Computed values

Crystal  Case  Theory  Remark  Result
TiO<sub>2</sub>/GeO<sub>2</sub> superlattice (anatase structure, (100) orientation)  3 and 1 cation planes in turn, stress-free, space group Pmma  r2SCAN+rVV10  not checked against measurements  Ge-site ECoN 6; greatest distance of any Ge atom from its ideal site 0.04 Å; greatest distance of any O atom from its ideal site 0.11 Å
tetragonal polymorph of ZrO<sub>2</sub> (P42/nmc) with 3.12% of its cation sites taken by Ge and 3.12% by Sn  fully relaxed, single Zr<sub>30</sub>GeSnO<sub>64</sub> SQS  r2SCAN+rVV10  -  effective coordination of Ge atoms 4.0; mean interatomic distance from Ge to its bonded neighbors 1.792 Å; effective coordination of Zr atoms 6.5; mean interatomic distance from Zr to its bonded neighbors 2.148 Å; effective coordination of Sn atoms 5.7; mean interatomic distance from Sn to its bonded neighbors 2.068 Å